Computed values

crystal; space group; system; method; net magnetic moment of the vacancy supercell relative to the pristine supercell [μB]
Li2Mn2O3; R-3m; neutral O vacancy defect; r2SCAN+U; 0.00
InAsSe; C2/m; neutral Se vacancy defect; r2SCAN+rVV10; 0.00
Y2MgIr2; Immm; neutral Y vacancy defect; DFT (r2SCAN); 0.00
divanadium carbide; P-3m1; neutral C vacancy defect; DFT (r2SCAN); 0.00
Zr3GaC2; P6_3/mmc; neutral Ga vacancy defect; DFT (r2SCAN); 0.00
FeIr; Pm-3m; neutral Fe vacancy; DFT (r2SCAN); 4.86
NaCa3VN4; P-1; neutral N vacancy defect; DFT (r2SCAN); 1
ScNbN2; Pnma; neutral N vacancy defect; DFT (r2SCAN); 0.00
FeAsO4; Pnma; neutral O vacancy; r2SCAN+U; 0.00
Ba2CuWO6; I4/mmm; neutral O vacancy defect; DFT (r2SCAN); 0.77
ZnBeSi2N4; I-4; neutral N vacancy defect; DFT (r2SCAN); 1
YAlC; Cmcm; neutral Al vacancy defect; DFT (r2SCAN); 0.00
Ag2HgGeS4; Pc; neutral S vacancy defect; DFT (r2SCAN); 0.00
HfGeSe3; Pnma; neutral Se vacancy; r2SCAN+rVV10; 0.00
RhAsO4; I4_1md; neutral O vacancy defect; DFT (r2SCAN); 0.00
CdZn2S3; Cc; neutral Zn vacancy defect; r2SCAN+rVV10; 0.00
iron aluminate; I4_1/amd; neutral Al vacancy defect; DFT (r2SCAN); 0.00
Ba2Y2O5; C2/m; neutral O vacancy; DFT (r2SCAN); 0.00
Cd4TeS3; R3m; neutral S vacancy defect; r2SCAN+rVV10; 0.00
Rb2AgNbTe4; Fddd; neutral Ag vacancy defect; r2SCAN+rVV10; 0.00
In2TeSe; P-6m2; neutral Se vacancy defect; DFT (r2SCAN); 0.00
pyrochlore-type PbTcO3; -; neutral O vacancy defect; DFT (r2SCAN); 1.77
Ti2AlO; P6_3/mmc; neutral O vacancy defect; DFT (r2SCAN); 0.00
K2PbTe2; Cmc2_1; neutral K vacancy defect; r2SCAN+rVV10; 0.00
Sc3InS6; I4_1/amd; neutral S vacancy defect; DFT (r2SCAN); 0.00
Na2PdS2; Cmc2_1; neutral Pd vacancy defect; r2SCAN+rVV10; 0.00
Mg3Ga2S6; R-3m; neutral Mg vacancy defect; DFT (r2SCAN); 0.00
Sc2GeTe4; C2/m; neutral Ge vacancy defect; r2SCAN+rVV10; 0.00
SbTe3; P4/mmm; neutral Te vacancy defect; r2SCAN+rVV10; 0.00
Na2Cu2ThS4; C2/m; neutral Cu vacancy defect; DFT (r2SCAN); 0.00
GaGeSe; R-3m; neutral Se vacancy defect; r2SCANh; 0.00
SrLa2Ta2N6; I4/mmm; neutral N vacancy defect; DFT (r2SCAN); 1.63